Calculated properties

Within PBEsol, bulk diffusion of Au in fcc Rh (remark: the same calculation in r2SCAN missed its lab check) is found to have a vacancy-mediated migration barrier of substitutional Au on Rh sites, as an Au–vacancy pair of 2.02 eV.